## rhombohedral magnesium zirconium nitride (MgZrN2) (R-3m)
B1WC results
calculated band gap: 2.1 eV

## trigonal Al6P2AsSb3 (P3m1), on the lattice of Ga6P2AsSb3
HISS+SOC results
calculated band gap: 0.9 eV

## monoclinic barium strontium aluminum arsenide (Ba2SrAl2As4) (C2/m)
HSE03 results
calculated band gap: 0.7 eV

## B1 AlN, +3.6% shear strain between [110] and [001]
HSE06 results
calculated band gap: 5.6 eV
lab value: unstrained AlN (phase not stated): band gap = 6.2 eV (298 K, second group's measurement, ±0.1 eV, optical absorption)

## CsNaGe2F6 (Pm)
PBE0-1/3+SOC results
calculated band gap: 6.4 eV

## trigonal hafnium zirconium carbide (HfZrC) (P3m1)
HSE06 results
calculated band gap: 0.0 eV

## K2Li4LaAcAs4 (C2/m), +1% biaxial strain in the (001) plane, other dimensions held
PBEsol results
calculated band gap: 1.0 eV

## LuScB4 (Pmmm)
HISS results
calculated band gap: 0.0 eV